Computed values

Lu$_3$PBi$_2$ (P$\bar{3}$m1) / SevenNet-0 (machine-learned potential) / E$_{form}$: -1.04 eV atom⁻¹
Mn$_2$Mo$_2$Cr$_3$Ru (Pmmm) / DFT-LDA / magnetization M: 0.34 Bohr magnetons per atom
MgHgZn$_2$S$_4$ (I$\bar{4}$2m) / DFT (PBEsol) / calculated lowest direct bandgap: 1.545 eV
Fe$_6$InGe (P4/mmm) / DFT (PBEsol) / magnetization M: 1.68 Bohr magnetons per atom
LaY$_2$Co$_4$Pb$_2$ (C2/m) / r2SCAN meta-GGA / calculated energy gap: 0.00 eV
CuGePSe (R3m), (10$\bar{1}$0) biaxial strain, ε$_∥$ = +1.5%, ε$_⊥$ = 0 / r2SCAN meta-GGA / density of electronic states g(E) within roughly 0.2 eV on either side of the Fermi level: 0.142 states/eV per atom / ΔE vs. the undeformed cell: 4.784 meV/atom / direction-averaged in-plane stress σ$_{ip}$ (positive for tension): 2.639 GPa
Hf$_2$VSe$_4$Te$_2$ (P3m1) / PBEsol+DMFT / calculated energy gap: 0.00 eV
Hg3Be2S5 (R3m), -3% uniaxial strain along [0001], other dimensions held / DFT (PBEsol) / orientationally averaged effective hole mass (harmonic average): 0.186 mₑ / ΔE vs. the undeformed cell: 9.707 meV/atom / uniaxial stress (+ tensile, − compressive): -5.021 GPa
C$_6$H$_8$As$_2$O$_4$S (P2$_1$/m) / rVV10 / atomic volume: 13.6 Å³ per atom
AuCu3-type uranium trialuminide, [001] axis strained by +2.25%, remaining dimensions unchanged / DFT-LDA (remark: not the ground state) / density of electronic states g(E) within roughly 0.2 eV on either side of the Fermi level: 1.607 states/eV per atom / degree of spin polarisation around E$_F$: 40.76 % / largest local magnetic moment (spin contribution): 1.686 Bohr magnetons
BaCoSe$_2$O$_8$ (R$\bar{3}$), parallel spin configuration / r2SCAN meta-GGA / magnetization M: 0.25 Bohr magnetons per atom
PdS$_6$Br$_2$ (P$\bar{1}$), uniaxially strained by -1% along [001] / rev-vdW-DF2 / orientationally averaged effective hole mass (harmonic average): 1.213 mₑ / ΔE vs. the undeformed cell: 0.166 meV/atom / uniaxial stress (+ tensile, − compressive): -0.199 GPa
PdIn (Pm$\bar{3}$m), +1.5% (111) biaxial strain / DFT (PBEsol) / atomic volume: 17.4 Å³ per atom
Pb$_3$Zn$_5$S$_6$Te$_2$ (P3m1) / PET-OMAD-S (machine-learned potential) (remark: without LO-TO splitting) / top zone-centre optical mode: 323 cm-1
Mg$_6$Te$_5$Se (C2/m), sheared by +3.6% between the [001] and [010] axes / HSE06 hybrid DFT / calculated lowest direct bandgap: 1.185 eV / orientationally averaged effective hole mass (harmonic average): 0.321 mₑ / ΔE vs. the undeformed cell: 3.541 meV/atom / tangential stress: 1.255 GPa
BaAgIn$_6$ (P4/mmm) / SOGGA / density of electronic states g(E) within roughly 0.2 eV on either side of the Fermi level: 0.264 states/eV per atom
zirconium digermanide (P4/nmm) / rSCAN / density of electronic states g(E) within roughly 0.2 eV on either side of the Fermi level: 0.784 states/eV per atom / energy relative to the P6222 phase: 135.3 meV/atom
ordered GeS0.25Se0.25Te0.5 (R3m), R3m atomic arrangement with 30% mixed pairs / PET-MAD-S 1.6 (machine-learned potential) / atomic volume: 25.2 Å³ per atom
GaAsAl$_4$N$_2$P$_4$ (Cm) / HSE06 hybrid DFT / calculated energy gap: 1.50 eV
TaVSi (P$\bar{6}$2m) / PET-OMat-S (machine-learned potential) / E$_{form}$: -0.56 eV atom⁻¹
CuAgCdGeSe$_2$Te$_2$ (P1) / r2SCAN meta-GGA / atomic volume: 27.4 Å³ per atom
InAu2SnBi (C2/m) / r2SCAN meta-GGA / E$_{form}$: -0.10 eV atom⁻¹
Ga7N3As3Sb (Imm2), +2% uniaxial strain along [100], other dimensions held / r2SCAN meta-GGA / average nearest-neighbor distance: 2.233 Å / shortest center-to-vertex distance in the As coordination polyhedron: 2.394 Å / maximum distance from As to its first-shell neighbors: 2.401 Å
C$_8$H$_6$N$_2$O$_2$Se$_4$ (P$\bar{1}$) / BEEF-vdW (remark: doubtful) / orientationally averaged effective hole mass (harmonic average): 0.852 mₑ
RbKAg2Te2 (P-3m1) / r2SCAN meta-GGA / calculated lowest direct bandgap: 0.910 eV
MnFe$_4$Pt$_3$ (Pm) / r2SCAN meta-GGA / magnetization M: 0.00 Bohr magnetons per atom
La$_4$SbP$_2$Te (P2/m), using the La$_4$SbP$_2$Se cell parameters / r²SCAN+SOC / calculated energy gap: 0.00 eV
stannite Cu$_2$HgGeS$_4$, uniaxially strained by +2% along [100] / HSE06 hybrid DFT / length of lattice vector c: 10.52 Å / density ρ: 5.414 g/cm3 / average nearest-neighbor distance: 2.306 Å / shortest center-to-vertex distance in the Cu coordination polyhedron: 2.331 Å / maximum distance from Cu to its first-shell neighbors: 2.334 Å / mean transverse normal strain: -0.779 % [experiment: unstrained Cu2HgGeS4 (stannite, I-42m): a = 5.49, c = 10.55 Å (300 K), density = 5.53 g/cm³ (300 K, X-ray)]
SrCaIr3Rh (R-3m), R-3m order with 75% unlike pairs / r2SCAN meta-GGA / E$_{form}$: -0.41 eV atom⁻¹
MoNbCo$_2$Si$_4$ (P$\bar{4}$m2) / HSEsol / density of electronic states g(E) within roughly 0.2 eV on either side of the Fermi level: 0.528 states/eV per atom
TiNi$_2$ (Fd$\bar{3}$m) / DFT (PBEsol) / E$_{form}$: -0.38 eV atom⁻¹
In$_4$NAs$_3$ (P3m1), using the In$_4$NP$_3$ cell parameters / PET-OMat-S (machine-learned potential) / K$_0$: 84 GPa